Relaxed structures from a DFT study of F on O's site next to interstitial H in SnO (P4/nmm)

They can include metastable forms, forms that only their symmetry keeps from distorting, and reference structures, such as a clean host or a free molecule. Many lattices were held, and may come from another functional. Learned potentials proposed many of the starting structures, and made any amorphous part.

A supercell with the defect (1 F, 1 H, 59 O and 60 Sn atoms), relaxed in r2SCAN:
121
Lattice="-3.8079 -7.6159 9.8774 7.6159 3.8079 9.8774 -7.6159 11.4238 0" pbc="T T T"
Sn -2.853 4.764 1.128
F -6.668 10.469 1.081
Sn -6.666 8.324 1.243
Sn -0.948 -0.929 3.827
Sn -4.756 2.855 3.805
Sn -0.952 2.879 3.811
Sn -4.761 6.645 3.802
Sn -0.971 6.657 3.805
Sn -4.761 10.468 3.822
O 0.974 2.889 4.942
O -6.682 6.65 4.928
O -0.956 -2.863 4.954
O -2.837 -0.926 4.98
O 0.954 -0.946 5.001
O -4.756 0.955 4.961
O -0.935 0.99 4.979
O 2.863 0.971 4.953
O -2.861 2.862 4.967
O -4.766 4.747 4.964
O -0.957 4.772 4.979
O -2.863 6.654 4.974
O -4.772 8.543 4.966
O -0.963 8.556 4.96
O -2.867 10.45 4.97
Sn -2.85 -2.847 6.111
Sn -2.852 0.972 6.127
Sn 0.969 0.98 6.118
Sn -6.686 4.749 6.102
Sn -2.865 4.757 6.128
Sn 0.969 4.777 6.105
Sn -6.67 8.551 6.109
Sn -2.868 8.552 6.122
Sn -2.85 12.377 6.118
Sn -8.546 2.849 8.588
Sn -0.978 14.286 8.592
Sn -4.8 -0.896 8.704
Sn -0.922 -0.907 8.709
Sn -4.793 2.854 8.749
Sn -0.951 2.862 8.732
Sn 2.892 2.867 8.747
Sn -4.786 6.636 8.73
Sn -0.98 6.627 8.709
Sn 2.903 6.617 8.705
Sn -8.58 6.687 8.69
Sn -0.948 10.447 8.688
Sn -4.742 10.499 8.73
O -2.864 -4.622 9.82
O -4.801 -2.782 9.834
O -2.854 -0.91 9.823
O -8.726 1.007 9.833
O -8.713 4.714 9.838
O 6.825 4.705 9.834
O 0.956 6.631 9.825
O 2.904 8.504 9.832
O 0.96 10.337 9.807
O -0.815 12.414 9.838
O -0.925 -2.805 9.851
O -6.745 -0.895 9.861
O 0.979 -0.912 9.884
O -4.797 0.955 9.919
O -0.937 0.977 9.896
O 2.896 0.971 9.901
O -6.699 2.851 9.897
O -2.877 2.851 9.876
O 0.978 2.872 9.872
O 4.793 2.866 9.905
O -4.801 4.745 9.91
O -0.962 4.746 9.899
O 2.897 4.768 9.919
O -6.719 6.638 9.877
O -2.884 6.629 9.876
O 4.848 6.615 9.861
O -0.98 8.521 9.855
O -4.764 8.566 9.856
O -2.813 10.494 9.875
Sn -2.863 -2.767 10.988
Sn 0.947 -2.84 11.02
Sn -6.746 0.972 11.032
Sn -2.865 0.962 11.032
Sn 0.978 0.973 11.043
Sn 4.831 0.974 11.029
Sn -6.741 4.739 11.029
Sn -2.879 4.748 11.044
Sn 4.843 4.747 11.035
Sn 0.967 4.758 11.032
Sn 0.962 8.488 10.986
Sn -2.856 8.552 11.018
Sn -2.855 -6.424 11.125
Sn 2.871 -0.928 13.65
Sn -0.953 2.847 13.639
Sn -4.781 6.655 13.65
Sn -0.96 6.658 13.649
Sn -0.93 -4.739 13.681
Sn -0.939 -0.946 13.658
Sn -4.792 2.832 13.668
Sn 2.882 2.879 13.673
Sn -0.966 10.469 13.667
O -0.924 -2.823 14.834
O -2.854 -0.951 14.804
O 0.982 -0.918 14.797
O 4.752 -0.948 14.842
O -0.952 0.954 14.811
O 2.885 0.981 14.815
O -2.87 2.841 14.796
O 0.958 2.855 14.783
O -4.78 4.737 14.8
O -0.962 4.747 14.791
O -2.878 6.646 14.787
O 0.942 6.658 14.82
O -4.758 8.576 14.773
O -0.973 8.551 14.812
O 0.965 -4.752 14.856
Sn -2.869 4.738 15.935
Sn -2.873 8.561 15.946
Sn 0.982 -2.834 15.978
Sn -2.853 0.944 15.962
Sn 0.965 0.967 15.953
Sn 0.934 4.756 15.971
H -2.859 6.653 18.54
Sn 2.875 -0.932 18.554
Sn -0.966 2.843 18.55
